DFT results

SiCl4 on F-passivated α-Al2O3(0001) with 5.1 terminal and 5.1 bridging F per nm² (molecular adsorption, coverage 0.73 nm⁻²) was studied in HSE06-D3//r2SCAN+rVV10 (remark: not checked against measurements), where its adsorption energy (negative if bound) equals -0.42 eV.
bis(1-dimethylamino-2-methyl-2-propoxo)nickel adsorbed on α-cristobalite SiO2(101) with 4.9 single silanols per nm² (coverage 0.61 per nm², intact) was studied in RPBE-D3//r2SCAN+rVV10 (remark: the same calculation in r2SCAN+rVV10 missed its lab check), where its adsorption energy (negative if bound) equals -1.68 eV.
Within RPBE-D3//r2SCAN+rVV10, adsorbed HfCl4 on Si(111):OH with every surface Si site bearing one OH (molecular adsorption, coverage 0.87 nm⁻²) (remark: not checked against measurements; an idealized termination) is found to have an adsorption energy (negative if bound) of -0.63 eV.
Within RPBE-D3//r2SCAN+rVV10, hexafluoroacetylacetone (enol) adsorbed on bare monoclinic HfO2(-111) (coverage 0.76 per nm², intact) (remark: not checked against measurements; at best metastable, as a reacted form is lower in r2SCAN+rVV10) is found to have an adsorption energy (negative if bound) of -1.42 eV.
SiHMe3 adsorbed on β-Si3N4(0001) with 6.0 NH2 and 6.0 NH per nm² (coverage 0.67 per nm², intact) was studied in HSE06-D3//r2SCAN+rVV10 (remark: not checked against measurements), where its adsorption energy (negative if bound) equals -0.47 eV.